DFT results

Within DFT (r2SCAN), monoclinic K2AgMg4Ga4NOF24 (Pm) is found to have a formation enthalpy of -2.9 eV per atom.
monoclinic TiWN3 (C2/m) was studied in DFT (r2SCAN), where its formation enthalpy equals -1.0 eV per atom.
HgGe2Bi2 (P-3m1) was studied in r2SCAN+rVV10, where its formation enthalpy equals 0.1 eV per atom.
Within DFT (r2SCAN), In7Ge3 (I4/mmm) is found to have a formation enthalpy of 0.1 eV per atom.
Within DFT (r2SCAN), Ga3O2N (Cmce) is found to have a formation enthalpy of -1.3 eV per atom.
tetragonal MgMn4Ge3 (P4/nmm) was studied in DFT (r2SCAN), where its formation enthalpy equals -0.2 eV per atom.
Ho2CrO2S4 (P21/m) was studied in r2SCAN+rVV10, where its formation enthalpy equals -2.2 eV per atom.
orthorhombic Cs2CaTe2 (Ibam) was studied in r2SCAN+rVV10, where its formation enthalpy equals -1.5 eV per atom.
Within DFT (r2SCAN), ZrMn2Ru3 (P-3m1) is found to have a formation enthalpy of -0.1 eV per atom.
rhombohedral Fe6Co2Al (R-3) was studied in DFT (r2SCAN), where its formation enthalpy equals -0.2 eV per atom.
Within DFT (r2SCAN), orthorhombic Y2MgO4 (Cmc21) is found to have a formation enthalpy of -3.5 eV per atom.
α-PbO2-type GeO2 (Pbcn) was studied in r2SCAN+U, where its formation enthalpy equals -1.9 eV per atom. Measurements on GeO2 (phase not stated) find a formation enthalpy of -580 kJ/mol (298 K).
trigonal Si8C7ONH (P3m1) was studied in DFT (r2SCAN), where its formation enthalpy equals -0.6 eV per atom.
trigonal Ba2Ag2PbBi2Te4 (P-3m1) was studied in r2SCANh, where its formation enthalpy equals -0.9 eV per atom.
triclinic ScVWO7 (P1) was studied in r2SCAN+rVV10, where its formation enthalpy equals -2.8 eV per atom.
rhombohedral AcTlPo2 (R-3m) was studied in r2SCAN+rVV10, where its formation enthalpy equals -1.1 eV per atom.